Computed values

AlMoN2(11-20) surface in P3m1, trigonal, 9.0-Å-thick slab
functional: r2SCAN meta-GGA
surface formation energy: 1.2 J m-2

Nb2SnTi(110) surface in F-43m, cubic, 9.3-Å-thick slab
functional: r2SCAN meta-GGA
surface formation energy: 1.8 J m-2

purple plague (Al2Au), (311) surface plane, 12.7-Å-thick slab
functional: r2SCAN+SOC
surface formation energy: 1.7 J m-2

As2Ga4InSb3(11-20) surface in R3m, rhombohedral, 6.4-Å-thick slab
functional: PET-MAD-S 1.6 (machine-learned potential)
surface formation energy: 0.6 J m-2

HfZr2N in Immm, (100) surface, 9.9 Å film
functional: MACE-MPA-0 (machine-learned potential)
surface formation energy: 2.0 J m-2

Ga5MoSc2(100) surface in I4mm, tetragonal, 6.1-Å-thick slab
functional: PET-OMAD-S (machine-learned potential)
surface formation energy: 1.4 J m-2

Al3InN4(11-20) surface in R3m, rhombohedral, 4.8-Å-thick slab
functional: HSEsol+SOC
remark: doubtful: it includes the strain energy of another functional's geometry
surface formation energy: 2.1 J m-2

MgCd2Se3 in P-3m1, (10-10) surface, 3.4 Å film
functional: HSE06 hybrid DFT
surface formation energy: 0.4 J m-2

Ba2PtSi(11-20) surface in R3m, rhombohedral, 6.5-Å-thick slab
functional: DFT (PBEsol)
surface formation energy: 0.6 J m-2

As3GaIn4P2(100) surface in C2, monoclinic, 18.7-Å-thick slab
functional: PET-MAD-S 1.6 (machine-learned potential)
surface formation energy: 1.0 J m-2

Pd2Pt4V(110) surface in C2/m, monoclinic, 7.0-Å-thick slab
functional: DFT (PBEsol)
surface formation energy: 2.2 J m-2

BaLaAu4 in I-4m2, (100) surface, 8.4 Å film
functional: r2SCAN meta-GGA
surface formation energy: 0.8 J m-2

Cs2S4SrZn2(010) surface in C2/m, monoclinic, 8.1-Å-thick slab
functional: optB88-vdW
remark: doubtful: it includes the strain energy of another functional's geometry
surface formation energy: 0.6 J m-2

Fe2Ir3Zn(110) surface in P4/mmm, tetragonal, 7.6-Å-thick slab
functional: PET-OMat-S (machine-learned potential)
surface formation energy: 2.4 J m-2

Al4Pd5Ta(101) surface in P4/mmm, tetragonal, 5.8-Å-thick slab
functional: HSE12s
remark: doubtful: it includes the strain energy of another functional's geometry
surface formation energy: 1.9 J m-2

C4Hf2SiTi(11-20) surface in P3m1, trigonal, 5.1-Å-thick slab
functional: MACE-MPA-0 (machine-learned potential)
surface formation energy: 1.6 J m-2

Ag3BrI2(010) surface in Imm2, orthorhombic, 13.5-Å-thick slab
functional: DFT (PBEsol)
surface formation energy: 0.1 J m-2

CoCuSn4(11-20) surface in R-3m, rhombohedral, 6.6-Å-thick slab
functional: DFT (PBEsol)
surface formation energy: 0.8 J m-2

zinc-blende ClLi(110) surface, 7.7-Å-thick slab
functional: r2SCAN meta-GGA
surface formation energy: 0.3 J m-2

In2OSc6(111) surface in Fm-3m, cubic, 20.5-Å-thick slab
functional: DFT (PBEsol)
surface formation energy: 1.4 J m-2

AlCuPtZr(110) surface in F-43m, cubic, 8.9-Å-thick slab
functional: EAM (force field)
surface formation energy: 1.6 J m-2

Al2GeO5(001) surface in Cmcm, orthorhombic, 4.7-Å-thick slab
functional: HSE06 hybrid DFT
surface formation energy: 1.8 J m-2

orthogersdorffite (AsNiS), (100) surface plane, 11.2-Å-thick slab
functional: r2SCAN+rVV10
remark: doubtful: it includes the strain energy of another functional's geometry
surface formation energy: 0.7 J m-2

double perovskite LuNbO6Sr2(010) surface, 8.7-Å-thick slab
functional: HISS
remark: doubtful: it includes the strain energy of another functional's geometry
surface formation energy: 1.3 J m-2

Mg2ZnS2Se in Cmc21, (100) surface, 17.9 Å film
functional: r2SCAN+D4
surface formation energy: 0.7 J m-2

Mo3Ti4(10-11) surface in R-3m, rhombohedral, 11.3-Å-thick slab
functional: WC
remark: doubtful: it includes the strain energy of another functional's geometry
surface formation energy: 2.5 J m-2

Fe4NiPd3(010) surface in C2/m, monoclinic, 6.8-Å-thick slab
functional: r2SCAN meta-GGA
surface formation energy: 2.0 J m-2

AuInLa(001) surface in Pnma, orthorhombic, 12.3-Å-thick slab
functional: PET-OMAD-S (machine-learned potential)
surface formation energy: 1.0 J m-2

BaSiSnSrZn2(11-20) surface in P3m1, trigonal, 6.7-Å-thick slab
functional: r2SCAN+SOC
remark: doubtful: it includes the strain energy of another functional's geometry
surface formation energy: 0.9 J m-2

Al5Cu(110) surface in Pmmm, orthorhombic, 6.7-Å-thick slab
functional: EAM (force field)
surface formation energy: 1.0 J m-2

Fe2CoNi4 in R3m, (11-20) surface, 4.9 Å film
functional: PET-OMat-S (machine-learned potential)
surface formation energy: 2.4 J m-2

MnSb2Sr(100) surface in P4/nmm, tetragonal, 4.4-Å-thick slab
functional: r2SCAN meta-GGA
remark: not the ground state; doubtful: it includes the strain energy of another functional's geometry
surface formation energy: 0.5 J m-2